DFT results

formula; case; method; remark; result
C_Si–F complex near the interface between SiO₂ and the polar faces of 4H-SiC; 5.8 Å into the 4H-SiC from interface 1, the Si face, (0001), of 4H-SiC against SiO2; HSE06; one site in one model; "net spin magnetic moment in charge state +2 1 Bohr magnetons; highest Hirshfeld atomic spin density, on C, q = +2 0.45 Bohr magnetons"
O_i near the a-HfO₂/a-SiO₂ interface; 5.3 Å into the amorphous HfO2 from interface 1, bonded to 2 O at charge +2, bonded to 3 Hf at charge -2; HSE06; one site in one model; "net spin magnetic moment in charge state +1 1 Bohr magnetons; distance from the O atom to its nearest bonded neighbour, O, charge state +1 1.311 Å; q_IAO(O), charge state +1 -0.07 e; highest Hirshfeld atomic spin density, on O, q = +1 0.66 Bohr magnetons"
interstitial O atom near the interface of a SiO₂ layer on Si(001); 0.4 Å into the Si from interface 1, bonded to 2 Si at charge +2, bonded to 2 Si at charge -2; HSE06; "one site in one model; the defect moves or rebonds away from this site; its depth differs with its charge"; "net spin magnetic moment in charge state +1 1 Bohr magnetons; shortest bond length of the O atom, to Si, charge state +1 1.586 Å; q_IAO(O), charge state +1 -0.88 e; highest Hirshfeld atomic spin density, on Si, q = +1 0.58 Bohr magnetons"
As vacancy near the interface of pseudomorphic In₀.₅Ga₀.₅As on InP(001); 3.7 Å into the In0.5Ga0.5As from interface 1, at a site bonded to 2 Ga + 2 In; HSE06; one site in one model; "net spin magnetic moment in charge state +1 0.00 Bohr magnetons; shortest In-In distance across the vacancy in charge state +1 3.06 Å"